First-principles data

ilmenite KSbO3 by r²SCAN -> ρ 4.50 g/cm³, cohesive energy E_c 4.14 eV per atom
Ag16Be7Ge8VS32 (C2) by r2SCANh -> largest atomic magnetic moment 2.24 μB, μ_0M_s 0.03 T